DFT results

* bare Cu(111), Cl atom (bonded to 3 Cu of the surface) of reacted WO2Cl2 (split into ClO2W (on Cu) and Cl (on Cu)), coverage 1.14 per nm²: r²SCAN on r²SCAN+rVV10 geometries (remark: other products may be lower) Bader charge of Cl (ground state) -0.53 e, Bader charge of Cl (with the core hole, counting its charge) -0.02 e, adsorbate's gain of Bader electrons with the core hole (which overstates the charge transfer) 0.57
* TiSi2(111) surface reaction SiH3CH3* → SiH2CH3* + H* (C54 structure, Si-terminated slab, 5.9 at./nm² of preadsorbed I), supercell area of 1.36 nm²: harmonic transition-state theory on optB88-vdW//rev-vdW-DF2 (remark: the same calculation in rev-vdW-DF2 missed its lab check on clean surfaces' barriers; the layer has a lower arrangement that the search missed; the layer rearranges into a higher form than its reference, and a lower one may exist) log10 of the forward rate constant in s⁻¹ (200 °C) 2.0, log10 of the forward rate constant in s⁻¹ (300 °C) 3.5, log10 of the forward rate constant in s⁻¹ (400 °C) 4.6, log10 of the reaction probability per collision from the gas (300 °C, if the layer doesn't block it) -7.8
* diamond cubic Si (Fd-3m), S on Si's site next to a vacancy of Si, in its lowest form at each charge: HSE06 (remark: the spin is unsure) change in formation energy at a hydrostatic volume change of -1.5% (charge 0) -227 meV, change in formation energy at a hydrostatic volume change of +1.5% (charge 0) 200 meV, change in formation energy at +2% biaxial strain in the (001) plane in the most favourable orientation (charge 0) 117 meV, change in formation energy at +1% strain under uniaxial stress along [110] in the most favourable orientation (charge 0) -4 meV
* a-InGaZnO (In:Ga:Zn = 2:1:3), O atom (neighbours Ga at 1.86 Å (which has 4 O), Zn at 1.99 Å (4 O), Zn at 2.09 Å (4 O), In at 2.18 Å (6 O)), quenched structure 7, no defects: LAK ΔSCF on r²SCAN geometries (remark: not checked against measurements; a learned potential made the glass) core-level O 1s binding-energy shift (relative to its element's mean in the defect-free film) 0.83 eV